First-principles data

| compound | space group | system | functional | remark | result |
|---|---|---|---|---|---|
| TlBiTe2 (thallium bismuth ditelluride) | R-3m | Bi-on-Tl antisite (Bi_Tl) | r2SCAN+rVV10 with HSE06 band edges | further charges may be stable | transition level ε(+2/+1) measured from the VBM 0.66 eV; transition level ε(+2/+1) measured down from the CBM 0.00 eV; transition level ε(+1/0) measured from the VBM 0.67 eV; transition level ε(+1/0) measured down from the CBM 0.00 eV |
| K2SnS6O21 | P-3 | O-site vacancy (V_O), 6g site at (0.18, 0.75, 0.47) | r2SCAN with HSE06 band edges | further charges may be stable | transition level ε(+1/0) measured from the VBM 1.02 eV; transition level ε(+1/0) measured down from the CBM 4.74 eV |
| Ca4Nb2O9 | P2_1/c | Nb-site vacancy (V_Nb), Wyckoff position 4e at (0.33, 0.51, 0.16) | r2SCAN with HSE06 band edges | - | transition level ε(−3/−5) measured from the VBM 3.12 eV; transition level ε(−3/−5) measured down from the CBM 1.83 eV |
| BaIn2O4 | P21/m | K on Ba's site | r2SCAN with HSE06 band edges | further charges may be stable | transition level ε(0/−1) measured from the VBM 0.78 eV; transition level ε(0/−1) measured down from the CBM 2.92 eV |
| diamond cubic Si | Fd-3m | interstitial Cl | HSE06 | - | transition level ε(+1/0) measured from the VBM 1.07 eV; transition level ε(+1/0) measured down from the CBM 0.07 eV |
| AgZn2AlSe4 | I-42m | Ag-site vacancy (V_Ag) | DD-RSH-CAM | further charges may be stable | transition level ε(+1/−1) measured from the VBM 0.49 eV; transition level ε(+1/−1) measured down from the CBM 2.35 eV |
| MgSnN2 (magnesium tin nitride) | I-42d | Li incorporated on the Mg sublattice (Li_Mg) | HSE06 | - | transition level ε(0/−1) measured from the VBM 0.77 eV; transition level ε(0/−1) measured down from the CBM 1.41 eV |
| Sr2CuO2Br | R-3m | Sr vacancy | r2SCAN with HSE06 band edges | - | transition level ε(0/−1) measured from the VBM 1.43 eV; transition level ε(0/−1) measured down from the CBM 2.75 eV; transition level ε(−1/−2) measured from the VBM 1.97 eV; transition level ε(−1/−2) measured down from the CBM 2.22 eV |
| CsDyS4 | P4/nbm | interstitial H | r2SCAN+rVV10 with HSE06 band edges | 4f levels left out | transition level ε(+1/−1) measured from the VBM 0.34 eV; transition level ε(+1/−1) measured down from the CBM 1.65 eV |
| Y(SeO3)F | P21/m | Zr on Y's site | r2SCAN with HSE06 band edges | - | transition level ε(+1/0) measured from the VBM 3.56 eV; transition level ε(+1/0) measured down from the CBM 1.94 eV; transition level ε(0/−1) measured from the VBM 3.64 eV; transition level ε(0/−1) measured down from the CBM 1.86 eV |
| alpha-quartz GeO2 | P3121 | B on Ge's site | PBE0 | - | transition level ε(0/−1) measured from the VBM 2.41 eV |
| 4H-germanium | - | N at a substitutional site (N_Ge), 4f (1/3, 2/3, z) with z = 0.16 | r2SCAN with HSE06 band edges | - | transition level ε(+1/−1) measured from the VBM 0.14 eV; transition level ε(+1/−1) measured down from the CBM 0.43 eV |